Calculated properties

compound  space group  system  method  result
CuIn<sub>2</sub>LiTe<sub>4</sub>  I-4  (001) plane strained biaxially by +3%, remaining dimensions unchanged  DFT (PBEsol)  mean distance to the nearest neighbour 2.688 Å; shortest distance from Te to its first shell of neighbours 2.603 Å; longest distance from Te to its first shell of neighbours 2.857 Å
Cd<sub>2</sub>KLaO<sub>4</sub>  P4/mmm  +1% [100] uniaxial strain, lateral dimensions fixed  DFT (PBEsol)  mean distance to the nearest neighbour 2.325 Å; shortest distance from Cd to its first shell of neighbours 2.169 Å; longest distance from Cd to its first shell of neighbours 2.191 Å
Pd<sub>2</sub>Si  P-62m  +2.4% [1-100] uniaxial strain, lateral dimensions fixed  r2SCAN meta-GGA  mean distance to the nearest neighbour 2.478 Å; shortest distance from Pd to its first shell of neighbours 2.421 Å; longest distance from Pd to its first shell of neighbours 2.877 Å
TiPtS2Se2  P3m1  on the lattice of SnPtS2Se2  rev-vdW-DF2  mean distance to the nearest neighbour 2.496 Å; mean distance from the Ti site to its 6 nearest neighbours 2.551 Å
In3AlO6  R3  +2.4% biaxial strain in the (10-10) plane, other dimensions held  DFT (PBE)  mean distance to the nearest neighbour 2.045 Å; shortest distance from O to its first shell of neighbours 1.949 Å; longest distance from O to its first shell of neighbours 2.388 Å
Sc2YN3  P-3m1  on the lattice of Sc2InN3  DFT (PBEsol)  mean distance to the nearest neighbour 2.248 Å; mean distance from the Y site to its 6 nearest neighbours 2.330 Å
HgPb<sub>3</sub>S<sub>4</sub>  R-3m  fixed Pb<sub>3</sub>HgSe<sub>4</sub> cell  DFT (PBE)  mean distance to the nearest neighbour 3.040 Å; mean distance from the S site to its 6 nearest neighbours 3.058 Å
HfO<sub>4</sub>Ti  R-3m  fixed HfZrO<sub>4</sub> cell  DFT (PBEsol)  mean distance to the nearest neighbour 2.157 Å; mean distance from the Ti site to its 8 nearest neighbours 2.159 Å
Al<sub>2</sub>As<sub>3</sub>Bi<sub>2</sub>Cl<sub>3</sub>  -  nanosheet  rVV10  mean distance to the nearest neighbour 2.447 Å; height between the outermost atoms 7.850 Å; lattice constant a 3.939 Å; lattice constant b 6.970 Å; mean distance from the Cl site to its first shell of neighbours 2.271 Å
C<sub>2</sub>Si  P-3m1  (0001) plane strained biaxially by +1%, remaining dimensions unchanged  DFT (PBEsol)  mean distance to the nearest neighbour 1.637 Å; shortest distance from Si to its first shell of neighbours 1.843 Å; longest distance from Si to its first shell of neighbours 1.843 Å
Cd<sub>2</sub>STe  P-4m2  (110) plane strained biaxially by +1.5%, remaining dimensions unchanged  DFT (PBE)  mean distance to the nearest neighbour 2.697 Å; shortest distance from S to its first shell of neighbours 2.645 Å; longest distance from S to its first shell of neighbours 2.645 Å
HfPtSe<sub>6</sub>Sn  P3m1  fixed HfTiPtSe<sub>6</sub> cell  PBE+D3(BJ)  mean distance to the nearest neighbour 2.609 Å; mean distance from the Sn site to its 6 nearest neighbours 2.679 Å
Al3PAs2  P3m1  on the lattice of Ga3PAs2  DFT (PBEsol)  mean distance to the nearest neighbour 2.402 Å; mean distance from the Al site to its 4 nearest neighbours 2.419 Å
AlGaO<sub>3</sub>  Cm  (001) plane strained biaxially by +2%, remaining dimensions unchanged  DFT (PBEsol)  mean distance to the nearest neighbour 1.844 Å; shortest distance from Ga to its first shell of neighbours 1.832 Å; longest distance from Ga to its first shell of neighbours 2.118 Å
Mn<sub>2</sub>NiS<sub>4</sub>  Fd-3m  fixed NiCo<sub>2</sub>S<sub>4</sub> cell  DFT (PBEsol)  mean distance to the nearest neighbour 2.124 Å; mean distance from the Mn site to its 6 nearest neighbours 2.253 Å
AgInTi<sub>2</sub>  P4mm  +2% [100] uniaxial strain, lateral dimensions fixed  DFT-LDA  mean distance to the nearest neighbour 2.795 Å; shortest distance from Ti to its first shell of neighbours 2.741 Å
NbS<sub>3</sub>SeW  -  nanosheet, uniaxial strain of +1.5% in the sheet plane, transverse to the shortest primitive vector, no Poisson relaxation  DFT (PBE)  mean distance to the nearest neighbour 2.460 Å; height between the outermost atoms 3.261 Å; shortest distance from Nb to its first shell of neighbours 2.453 Å; longest distance from Nb to its first shell of neighbours 2.597 Å
AsNa<sub>3</sub>Se<sub>3</sub>  R3c  fixed Ag<sub>3</sub>AsSe<sub>3</sub> cell  r2SCAN meta-GGA  mean distance to the nearest neighbour 2.590 Å; mean distance from the Na site to its 3 nearest neighbours 2.893 Å
Li<sub>2</sub>NbO<sub>6</sub>Ta  R3  +1.6% [0001] uniaxial strain, lateral dimensions fixed  DFT (PBE)  mean distance to the nearest neighbour 1.942 Å; shortest distance from Ta to its first shell of neighbours 1.910 Å; longest distance from Ta to its first shell of neighbours 2.132 Å
As<sub>5</sub>Ga<sub>3</sub>In<sub>2</sub>  R3m  (0001) plane strained biaxially by +1.5%, remaining dimensions unchanged  DFT (PBEsol)  mean distance to the nearest neighbour 2.504 Å; shortest distance from In to its first shell of neighbours 2.602 Å; longest distance from In to its first shell of neighbours 2.647 Å
As<sub>2</sub>O<sub>5</sub>  Fdd2  fixed P<sub>2</sub>O<sub>5</sub> cell  DFT (PBEsol)  mean distance to the nearest neighbour 1.678 Å; mean distance from the As site to its 4 nearest neighbours 1.724 Å
InRbSe  Cmcm  fixed RbAuSe cell  DFT (PBE)  mean distance to the nearest neighbour 3.037 Å; mean distance from the In site to its 2 nearest neighbours 3.004 Å
O<sub>3</sub>Rb  I4/mcm  fixed KO<sub>3</sub> cell  DFT (PBE)  mean distance to the nearest neighbour 1.755 Å; mean distance from the Rb site to its 8 nearest neighbours 2.912 Å
WMoS4  -  sheet, +1.5% uniaxial strain in its plane, at right angles to a shortest lattice vector, other dimensions held  DFT (PBEsol)  mean distance to the nearest neighbour 2.397 Å; height between the outermost atoms 3.109 Å; shortest distance from W to its first shell of neighbours 2.399 Å; longest distance from W to its first shell of neighbours 2.402 Å